DFT results

In8P3Sb5 (space group Cm), Zn substituting for In (site 5 of 8), 1 in 24
functional: HSE06 hybrid DFT
calculated E_gap (HOMO-LUMO): 0.000 eV